DFT results

Within PET-OMAD-S (machine-learned potential), ZnHgCd₄S₆ (space group P3m1, #156) (cell parameters taken from Cd₄HgZnSe₆) is found to have an elastic constant C44 of 17.91 GPa, a Poisson's ratio (Hill average) of 0.255, a longitudinal speed of sound in a polycrystal of 3.550 km/s, a transverse speed of sound in a polycrystal of 2.037 km/s and an elastic Debye temperature of 223.8 K. Within PET-OMAD-S (machine-learned potential), Pb3CdTe4 (space group R-3m) is found to have an elastic constant C44 of 25.36 GPa, a Poisson's ratio (Hill average) of 0.330, a longitudinal speed of sound in a polycrystal of 2.809 km/s, a transverse speed of sound in a polycrystal of 1.414 km/s and an elastic Debye temperature of 149.2 K. Within SevenNet-l3i5 (machine-learned potential), Cr₃V₃Sb₂ (space group R32, #155) is found to have an elastic constant C44 of 36.59 GPa, a Poisson's ratio (Hill average) of 0.402, a longitudinal speed of sound in a polycrystal of 5.473 km/s, a transverse speed of sound in a polycrystal of 2.214 km/s and an elastic Debye temperature of 309.9 K. Within SevenNet-l3i5 (machine-learned potential), Pt2NiSn (space group P4/mmm) is found to have an elastic constant C44 of 52.46 GPa, a Poisson's ratio (Hill average) of 0.372, a longitudinal speed of sound in a polycrystal of 4.063 km/s, a transverse speed of sound in a polycrystal of 1.834 km/s and an elastic Debye temperature of 246.1 K. InZnAsS (space group R3m, #160) was studied in PET-MAD-S 1.6 (machine-learned potential), where its elastic constant C44 equals 25.29 GPa, its Poisson's ratio (Hill average) equals 0.305, its longitudinal speed of sound in a polycrystal equals 4.402 km/s, its transverse speed of sound in a polycrystal equals 2.331 km/s and its elastic Debye temperature equals 267.8 K. Within MACE-MPA-0 (machine-learned potential), ZnPbOTe (space group P6₃mc, #186) is found to have an elastic constant C44 of 12.10 GPa, a Poisson's ratio (Hill average) of 0.336, a longitudinal speed of sound in a polycrystal of 2.950 km/s, a transverse speed of sound in a polycrystal of 1.465 km/s and an elastic Debye temperature of 168.6 K. Within HSE06+D3(BJ), Bi₄CaO₆Br₂ (space group I4/mmm, #139) is found to have an elastic constant C44 of 32.12 GPa and a Poisson's ratio (Hill average) of 0.229. Within r2SCAN meta-GGA, ZrFe2Ge (space group Fm-3m) is found to have an elastic constant C44 of 111.0 GPa, a Poisson's ratio (Hill average) of 0.262, a longitudinal speed of sound in a polycrystal of 6.482 km/s, a transverse speed of sound in a polycrystal of 3.680 km/s and an elastic Debye temperature of 514.3 K. Al₂Fe₉Ge (space group P-3m1, #164) was studied in MACE-MPA-0 (machine-learned potential), where its elastic constant C44 equals 50.00 GPa, its Poisson's ratio (Hill average) equals 0.352, its longitudinal speed of sound in a polycrystal equals 5.748 km/s, its transverse speed of sound in a polycrystal equals 2.746 km/s and its elastic Debye temperature equals 402.3 K. Within MACE-MPA-0 (machine-learned potential), Ba₃SSe₂ (space group P-3m1, #164) is found to have an elastic constant C44 of 28.88 GPa, a Poisson's ratio (Hill average) of 0.263, a longitudinal speed of sound in a polycrystal of 4.035 km/s, a transverse speed of sound in a polycrystal of 2.290 km/s and an elastic Debye temperature of 229.6 K. Within DFT (PBEsol), Ni₂PtCoRu₂ (space group P4mm, #99) is found to have an elastic constant C44 of 174.8 GPa, a Poisson's ratio (Hill average) of 0.289, a longitudinal speed of sound in a polycrystal of 5.941 km/s, a transverse speed of sound in a polycrystal of 3.238 km/s and an elastic Debye temperature of 467.5 K. ZnHgS₂ (space group P6₃mc, #186) was studied in PET-OMat-S (machine-learned potential), where its elastic constant C44 equals 21.54 GPa, its Poisson's ratio (Hill average) equals 0.325, its longitudinal speed of sound in a polycrystal equals 3.863 km/s, its transverse speed of sound in a polycrystal equals 1.969 km/s and its elastic Debye temperature equals 229.6 K.